With r2SCAN+rVV10, we obtain for tetrakis(dimethylamido)hafnium adsorbed on a full inhibitor layer of benzaldehyde (bound by benzaldehyde → C7H5O* + ½ H2; 2.5 per nm²) on bare Ru(0001) (1.57 nm² cell) a shortest H···H distance between the molecule and an inhibitor of 2.18 angstrom, an elevation of the precursor's Hf above the highest non-hydrogen atom of the undisturbed layer of 0.8 angstrom and a Bader net charge of the adsorbate of 0.03 e.

Calculations on (cyclopentadienyl)tris(dimethylamido)hafnium adsorbed on a full inhibitor layer of methanethiol (bound by MeSH → CH3S* + ½ H2; 8.1 per nm²) on bare W(110) slab (1.48 nm² cell) with r2SCAN+rVV10 yield a shortest H···H distance between the molecule and an inhibitor of 2.19 angstrom, an elevation of the precursor's Hf above the highest non-hydrogen atom of the undisturbed layer of 4.1 angstrom and a Bader net charge of the adsorbate of 0.00 e.

Calculations on methoxo(methyl)bis(methylcyclopentadienyl)hafnium adsorbed on a full inhibitor layer of pyridine (bound by pyridine → C5H4N* + ½ H2; 4.7 per nm²), less one molecule per cell, on bare Cu(111) slab (1.48 nm² cell) with r2SCAN+rVV10 yield a shortest H···H distance between the molecule and an inhibitor of 2.01 angstrom, an elevation of the precursor's Hf above the highest non-hydrogen atom of the undisturbed layer of 2.4 angstrom and a Bader net charge of the adsorbate of -0.04 e.